DFT results

According to harmonic transition-state theory on rev-vdW-DF2, the decomposition of surface-bound COH to surface-bound CO and hydrogen adatom on Pt(111) (remark: this method missed its lab check on barriers) has a log10(k_1/s⁻¹), forward step, T = 200 °C of 4.2, a log10(k_1/s⁻¹), forward step, T = 300 °C of 5.7, a log10(k_1/s⁻¹), forward step, T = 400 °C of 6.8 and a common logarithm of the rate constant of the back reaction in s⁻¹ per site, at 300 °C and unit coverages of 0.1.
According to harmonic transition-state theory on RPBE//rev-vdW-DF2, the elementary step H2* → 2H* on Ru(0001) in the presence of 3.9 C2H5* per nm² (1.02 nm² surface supercell) (remark: any barrier to entering the layer is left out) has a log10(reaction probability per collision from the gas) at 300 °C, site blocking by the layer ignored of -1.3.
According to r2SCAN, a Zn atom (bonded to 4 O; 3.97 Å from the defect) at an O vacancy (charge 0; the missing O was bonded to 1 Ga and 2 Zn; nearest metals Ga at 1.5 Å, Zn at 1.6 Å, Zn at 1.7 Å, Zn at 3.5 Å and Zn at 3.6 Å) in amorphous Ga-Zn oxide (Ga:Zn = 1:1) (remark: not checked against measurements; a learned potential made the glass; with the core hole its sign may differ) has an initial-state ΔBE(Zn 1s) vs. the Zn mean in the defect-free film of -0.18 eV and a ΔE_B(Zn 1s, initial state) with respect to the same site in the defect-free cell of 0.00 eV.
According to HSE06, a pair made of a vacant Ga site and a Sc-on-Ga substitution in wurtzite gallium mononitride (charge 0, spin 3/2, about Cs symmetry, nucleus: Ga with 4 N at 1.93 to 1.95 Å, 1.93 Å from the atom with the most spin, mean of 2 alike) (remark: the isotropic part lacks core polarization) has an A_iso(⁶⁹Ga) of -33.4 MHz and a Ga-69 dipolar hyperfine constant A_dip (A∥ = A_iso + 2A_dip) of 0.26 MHz.
At the B3LYP-D4/C-PCM level, the fifth intermediate in the aqueous cleavage of the Si-N bond of Si(OSiH3)(NH2)2-NHSiH3 (a cluster model of silicon oxynitride) by two HF (3 further explicit waters, etchant at 1 mol/L, its parts already together, associative path; at this point: adduct) shows a Si-N bond distance (bond to the leaving group) of 1.968 Å, a Si-F bond length (entering group) of 1.719 Å and a ∠(new ligand–central atom–leaving group) of 87 deg.
At the HSE06 on r²SCAN geometries level, an O atom (bonded to 1 In, 1 Ga and 1 Zn; to 1 In, 2 Ga and 1 Zn without the defect; 3.37 Å from the defect) at an O vacancy holding one H (charge +1; as H on metal; the missing O was bonded to 2 In and 2 Ga; nearest metals Ga at 1.9 Å, Ga at 2.2 Å, In at 2.4 Å, In at 2.4 Å and Zn at 3.5 Å) in amorphous In-Ga-Zn oxide (In:Ga:Zn = 2:3:1) (remark: such values missed their lab check; a learned potential made the glass) shows a nuclear quadrupole coupling constant C_Q of ¹⁷O of -4.00 MHz.
According to r2SCAN, Re diffusion along the coincidence-site-lattice interface between Rh(111) and Al-terminated α-Al2O3(0001) (periodic interface cell with 3:1 surface cells, 30° between the lattices, Al2O3 strain -2.2% × -2.2%) (remark: this method missed its lab check; an idealized interface; the cell's two interfaces act on each other across the thin layer) has an energy of substitutional Re above the most favourable Re configuration there of 0.00 eV and an energy of the Re–vacancy pair on the Rh lattice sites above the Re ground-state configuration there of 0.63 eV.
At the HSE06 + one-dimensional multiphonon theory level, a pair made of a vacant O site and an Al-on-Si substitution in quartz (silicon(IV) oxide) (P3_221) (total spin moment of 1 μB in the 0 charge state and 0 μB in the -1 charge state) (remark: one charge is never the lowest (negative U); such values missed their lab check badly, and real capture can be far faster) shows a σ_n(T = 300 K) for direct multiphonon capture of an electron at a defect of charge 0 of 1e-18 cm², a σ_n(T = 150 K) for direct multiphonon capture of an electron at a defect of charge 0 of 1.6e-19 cm², a σ_n(T = 450 K) for direct multiphonon capture of an electron at a defect of charge 0 of 6.2e-18 cm², a direct multiphonon electron capture coefficient at 300 K for the defect in charge state 0 of 1.7e-11 cm³/s and an E_σ for electron capture near 300 K, initial charge state q = 0 of 0.10 eV.